orthorhombic Ba2Ga3Sn (Pmm2)
functional: r²SCAN
atomic volume: 30.4 Å³/atom

YSc2Pt3 (P4/mmm)
functional: r²SCAN
λ at the reflectance dip: 400 nm
reflectivity at the dip wavelength: 20 %

trigonal LaMgPt2Ga2 (P-3m1)
functional: r²SCAN
atomic volume: 19.6 Å³/atom

Bi2CuPaS6 (R3)
functional: r²SCAN+rVV10 shifted to the HSE06 gap
computed offset of the absorption onset above the band gap: 0.04 eV
threshold energy for direct absorption of 10 per micrometer: 2.50 eV
direct-transition absorption coefficient α(589 nm): 0.00 per μm
ideal PCE at 0.5 μm absorber thickness (direct transitions only): 15.0 %

rhombohedral Y4MgRu2Zn (R-3m)
functional: r²SCAN
DOS at EF: 0.57 per eV per atom

tetragonal Sc4GeCAs (I4mm)
functional: r²SCAN
average Sc Bader charge: 1.58 e
average Ge Bader charge: -2.14 e
average C Bader charge: -2.25 e
average As Bader charge: -1.94 e

orthorhombic TbFe(CN)6·4H2O (Cmcm)
functional: r²SCAN+rVV10
Tb 5d electron count per atom (filled states): 1.3
band center ε_5d − E_VBM of occupied Tb states: -4.11 eV
Fe 3d electron count per atom (filled states): 6.6
band center ε_3d − E_VBM of occupied Fe states: -2.29 eV
C 2p electron count per atom (filled states): 2.5
band center ε_2p − E_VBM of occupied C states: -3.45 eV

orthorhombic Y6Ag5Al (Cmmm)
functional: r²SCAN
stiffness matrix element C11: 115 GPa
stiffness matrix element C12: 42.2 GPa
stiffness matrix element C13: 56.3 GPa
stiffness matrix element C22: 115 GPa
stiffness matrix element C23: 54.2 GPa
stiffness matrix element C33: 102 GPa

Na4NpSb3Te8 (R-3m)
functional: r²SCAN+rVV10
magnetization M: 0.00 Bohr magnetons per atom

Y3Ru2Pd (P4/mmm)
functional: r²SCAN
reflectance at 450 nm: 45 %
reflectance at 550 nm: 43 %
reflectance at 633 nm: 53 %
reflectance at 650 nm: 54 %

monoclinic K3CrS3 (C2/m)
functional: r²SCAN+rVV10
energy above the ground-state hull: 49 meV per atom
cohesive energy (E_coh): 3.48 eV atom⁻¹
theoretical density: 2.27 g/cm^3

orthorhombic Ni2IrZn8 (Cmmm)
functional: r²SCAN
unscreened plasma frequency: 5.54 eV
Fermi-surface rms average of vF: 6.38 ×10⁵ m/s
electrical resistivity times electron MFP: 10.7 ×10⁻¹⁶ Ω m²
smallest principal plasma frequency: 5.21 eV
Drude plasma energy (maximum over directions): 6.11 eV
ρ0λ along the best axis: 9.04 ×10⁻¹⁶ Ω m²

monoclinic ZrVO4 (P2/c)
functional: HSE
computed smallest direct band-gap energy Eg,dir: 3.01 eV

orthorhombic Ni3RhGe2 (Pmc21)
functional: r²SCAN
unscreened Drude plasma energy: 2.78 eV
minimum Drude plasma frequency over polarization directions: 2.07 eV
lowest bulk plasmon energy: 19.36 eV
solar absorptivity of the opaque material: 44 %
visible light transmittance of a 10 nm film: 23 %
bandwidth of hyperbolic dispersion: 0.00 eV

triclinic lutetium thiophosphate (LuPS4) (P-1)
functional: r²SCAN+rVV10
effective mass mn* for electrons 19° away from [110]: 0.59 m0
effective mass mn* for electrons 20° away from [1−10]: 0.72 m0
effective electron mass at 18° to the c direction: 3.1 m0

tetragonal Rb5LiO2Se (P4/mmm)
functional: r²SCAN+rVV10
electron effective mass mn* (density of states): 0.43 m0
effective density of states for electrons at T = 300 K: 7.1e+18 per cm³
CB1–CB2 separation: 2.04 eV
mh: 2.8 m0
density-of-states mass md* for holes: 8.4 m0
NV (300 K): 6.1e+20 per cm³